Computed values

Within DFT (PBE), LuOs2Si2 [#139] is found to have a density of electronic states g(E) within roughly 0.2 eV on either side of the Fermi level of 0.579 states/eV per atom.

Within DFT (PBEsol), RbGeBrI2 [Cm] is found to have an effective mass of electrons of 0.08 m₀.

SnPbS2 [#123] was studied in PBE0 (remark: doubtful: it includes the strain energy of another functional's geometry), where its mixing energy relative to PbS and SnS in the Fm-3m structure equals 16.91 meV per atom.

Within r2SCAN+D3(BJ), the (010) Ga-I surface (thickness t = 3.9 Å) (remark: doubtful) is found to have a density of electronic states g(E) within roughly 0.2 eV on either side of the Fermi level of 0.340 states/eV per atom.

K3NaTe2O6 [#147] was studied in r2SCAN meta-GGA, where its average volume per atom equals 18.3 A^3/atom.

A substitutional O impurity at the N site (O_N) in Sc3InN [#123] (25% O doping, -0.5% biaxial strain in the (001) plane) was studied in DFT (PBE), where its lattice constant a equals 4.448 Å, its c equals 4.482 Å, its average distance from the impurity site to the 6 nearest atoms equals 2.254 Å and its change in cell volume per atom equals -0.105 %.

Zr3NbMo2N6 [#8] was studied in optB88-vdW, where its average volume per atom equals 11.7 A^3/atom.

A substitutional Cl impurity at the S site (Cl_S) (next to 3 Zr) in ZrMoS4 [#187] (1 in every 16 substituted) was studied in PET-MAD-S 1.6 (machine-learned potential) (remark: doubtful: it includes the strain energy of another functional's geometry), where its substitutional energy equals -1.24 eV.

The (110) face of sinoite (Si2N2O) (thickness t = 4.7 Å) was studied in DFT (PBE), where its VBM depth below vacuum equals 7.02 eV.

A neutral Se monovacancy (V_Se) (next to 1 Ga and 2 In) in a sheet of InGaSe2 (pure-element reservoirs, 48-atom supercell) was studied in DFT (PBEsol), where its formation enthalpy equals 1.67 eV.

The (110) surface of SnGe [F-43m] (10.8 Å film, hydrogen-capped) was studied in MACE-MPA-0 (machine-learned potential), where its surface energy referenced to the bulk and molecular H2 equals 0.376 J/m².

A thin (001)-oriented layer of Pt2GeSi (roughly 11 angstroms thick, using the ordered phase's crystallographic axes, outermost silicon atoms replaced by lead) was studied in r2SCAN meta-GGA (remark: doubtful), where its density of electronic states g(E) within roughly 0.2 eV on either side of the Fermi level equals 0.240 states/eV per atom.

Within DFT-LDA, a substitutional As impurity at the S site (As_S) (next to 3 Mo) in TiMoS4 [#187] (1 in every 16 substituted) is found to have a substitutional energy of 1.94 eV.

Within DFT (PBEsol), a substitutional Sr impurity at the Th site (Sr_Th) (8-fold site) in Th5Bi3 [#193] (1 in every 20 substituted) is found to have a density of electronic states g(E) within roughly 0.4 eV on either side of the Fermi level of 1.202 states/eV per atom.

A (110) film of TiAl (about 8 Å thick ({100} on the underlying cubic axes), with Ga for the outermost Al) was studied in DFT (PBE), where its density of electronic states g(E) within roughly 0.2 eV on either side of the Fermi level equals 0.973 states/eV per atom, its spin polarisation in the vicinity of the Fermi level equals 3.95 % and its maximum atom-resolved spin moment equals 0.426 μ_B.

Within HSE03, TiV3O8 [#12] is found to have a maximum atom-resolved spin moment of 0.821 μ_B.